Simulation summary

- hafnium zirconium niobium silicide HfZrNb2Si2 (I4mm, no. 107), Ge_Si (next to 4 Hf, 4 Nb and 1 Zr), site fraction 1/10: HSE D(E) averaged from about 0.4 eV below to about 0.4 eV above EF 0.396 states/eV per atom
- TaNb5As2P4 (Cm): HSE12s D(E) averaged from about 0.4 eV below to about 0.4 eV above EF 0.160 states/eV per atom
- neptunium sulfide NpS2 (P4/nmm, no. 129): GGA-PBEsol D(E) averaged from about 0.4 eV below to about 0.4 eV above EF 1.881 states/eV per atom, spin polarisation of the electronic states near the Fermi level 84.84 %, largest atomic spin magnetic moment 3.255 Bohr magnetons
- zirconium iron silicide Zr6FeSi2 (P31m, no. 157): LDA D(E) averaged from about 0.4 eV below to about 0.4 eV above EF 1.047 states/eV per atom
- titanium tantalum carbide TiTaC2 (P2/m, no. 10), vanadium-for-Ti substitution (site 2 of 2), site fraction 1/6: r²SCAN D(E) averaged from about 0.4 eV below to about 0.4 eV above EF 0.319 states/eV per atom
- intermetallic Au2Cu2Sn (I4mm, no. 107), Pd_Au (10-fold site), site fraction 1/10: LDA D(E) averaged from about 0.4 eV below to about 0.4 eV above EF 0.324 states/eV per atom
- lutetium copper silicide LuCu2Si2 (I4/mmm, no. 139), neutral V_Si, 25-atom supercell: r2SCAN-L D(E) averaged from about 0.4 eV below to about 0.4 eV above EF 0.291 states/eV per atom
- barium lead tin oxide Ba4PbSn3O12 (Im-3m, no. 229), Cr_Sn, site fraction 1/6: GGA-PBEsol D(E) averaged from about 0.4 eV below to about 0.4 eV above EF 0.114 states/eV per atom, spin polarisation of the electronic states near the Fermi level 89.94 %, net spin magnetisation per cell 1.906 Bohr magnetons, largest atomic spin magnetic moment 1.632 Bohr magnetons
- B6C (R-3m, no. 166): PBEsol+D3 (remark: doubtful: the average over energy may be far from the value at the Fermi level itself, and can even change the other way) D(E) averaged from about 0.4 eV below to about 0.4 eV above EF 0.159 states/eV per atom
- intermetallic MnPd9Au2 (P4/mmm, no. 123), Ag_Au, site fraction 1/4: HSE D(E) averaged from about 0.4 eV below to about 0.4 eV above EF 0.463 states/eV per atom, spin polarisation of the electronic states near the Fermi level -31.35 %, largest atomic spin magnetic moment 4.474 Bohr magnetons
- strontium copper nickel arsenide Sr2Cu3NiAs4 (P-4m2, no. 115): HSEsol D(E) averaged from about 0.4 eV below to about 0.4 eV above EF 0.317 states/eV per atom
- intermetallic Fe7Pt6Pd (P4/mmm, no. 123), Ru_Fe (site 1 of 4), 14.3% Ru-doped: r²SCAN D(E) averaged from about 0.4 eV below to about 0.4 eV above EF 0.697 states/eV per atom, spin polarisation of the electronic states near the Fermi level -34.23 %, net spin magnetisation per cell 21.57 Bohr magnetons, largest atomic spin magnetic moment 3.200 Bohr magnetons
- yttrium iridium boride YIr4B4 (P4_2/n, no. 86): SCAN+rVV10 D(E) averaged from about 0.4 eV below to about 0.4 eV above EF 0.283 states/eV per atom
- lanthanum tin oxide La6SnO12 (R-3, no. 148), neutral La_i, 38-atom supercell: r²SCAN D(E) averaged from about 0.4 eV below to about 0.4 eV above EF 0.749 states/eV per atom
- NbTaSi3C5 (P3m1): LDA D(E) averaged from about 0.4 eV below to about 0.4 eV above EF 0.275 states/eV per atom
- strontium copper oxide SrCu3O4 (Pm-3n, no. 223), In_Cu, site fraction 1/12: optB88-vdW D(E) averaged from about 0.4 eV below to about 0.4 eV above EF 0.381 states/eV per atom
- palladium mercury rhodium oxide PdHgRh2O6 (Cmmm, no. 65), F_O (2-fold site), site fraction 1/18: HSE D(E) averaged from about 0.4 eV below to about 0.4 eV above EF 0.249 states/eV per atom
- tantalum silicide Ta2Si (I4/mcm, no. 140), Ir_Si, site fraction 1/8: r2SCAN+SOC D(E) averaged from about 0.4 eV below to about 0.4 eV above EF 0.511 states/eV per atom
- Hf2MnIr (Fm-3m), Ni substituting for Ir, 1 in 8: HSE D(E) averaged from about 0.4 eV below to about 0.4 eV above EF 0.145 states/eV per atom, spin polarisation of the electronic states near the Fermi level 11.70 %
- intermetallic YNiGa (Pnma, no. 62): HISS D(E) averaged from about 0.4 eV below to about 0.4 eV above EF 0.474 states/eV per atom
- intermetallic Ti6Ni7 (R-3m, no. 166), neutral V_Ti (15-fold site), 52-atom supercell: HSE12s D(E) averaged from about 0.4 eV below to about 0.4 eV above EF 0.692 states/eV per atom
- ruthenium oxide RuO2 (P4_2/mnm, no. 136), neutral H_i, 24-atom supercell: GGA-PBEsol D(E) averaged from about 0.4 eV below to about 0.4 eV above EF 0.634 states/eV per atom
- intermetallic Y5Ir2Pb (Fmmm, no. 69): r²SCAN D(E) averaged from about 0.4 eV below to about 0.4 eV above EF 0.883 states/eV per atom
- hafnium niobium carbide Hf6NbC7 (R-3m, no. 166), neutral V_Hf (site 1 of 3), 42-atom supercell: OFR2 D(E) averaged from about 0.4 eV below to about 0.4 eV above EF 0.207 states/eV per atom